DFT results

CaPd₅ (P6/mmm, no. 191), (0001)-plane biaxial strain: -1.6%
functional: SevenNet-0 (machine-learned potential)
remark: without LO-TO splitting
highest Γ-point phonon frequency: 273 cm-1

Al₃B₃N₄As₂ (Cm, no. 8)
functional: PET-OMAD-S (machine-learned potential)
remark: without LO-TO splitting
highest Γ-point phonon frequency: 1357 cm-1

rock-salt ScS
functional: r2SCAN meta-GGA
remark: without LO-TO splitting
highest Γ-point phonon frequency: 316 cm-1

CuPdSn (I4/mmm, no. 139)
functional: PET-OMat-S (machine-learned potential)
remark: without LO-TO splitting
highest Γ-point phonon frequency: 199 cm-1

ReSSe, two-dimensional (2D) nanosheet
functional: GGA-PBE
remark: without LO-TO splitting
highest Γ-point phonon frequency: 392 cm-1

ordered In₀.₂₅Ga₀.₇₅Se₀.₇₅S₀.₂₅ (P3m1, no. 156), (0001)-plane biaxial strain: +1%
functional: PBE+D3(BJ)
remark: without LO-TO splitting
highest Γ-point phonon frequency: 306 cm-1

ordered AlP₀.₅Sb₀.₅ (P4̄m2, no. 115), ε_[100] = +2.4%, uniaxial
functional: GGA-PBE
remark: without LO-TO splitting
highest Γ-point phonon frequency: 372 cm-1

B2 MnPd (Pm3̄m, no. 221)
functional: r2SCAN meta-GGA
remark: not the ground state; without LO-TO splitting
highest Γ-point phonon frequency: 204 cm-1